Simulation summary

hydroxylated (-111) face of monoclinic-phase HfO2 bearing 2.3 terminal and 2.3 bridging OH groups per square nanometer, F atom (bonded to Ti, and to Hf of the surface; one of 2 alike) of intact adsorbed TiF4, surface concentration Γ = 0.76 nm⁻²
functional: PBEsol ΔSCF on r2SCAN+rVV10 geometries
remark: not checked against measurements
core-level F 1s binding-energy shift (relative to F bonded to Ti in gaseous TiF4): -2.42 eV